Computed values

Co3NiCu4 in Fmm2 by DFT (PBEsol) => net magnetic moment μ 0.67 μ_B/atom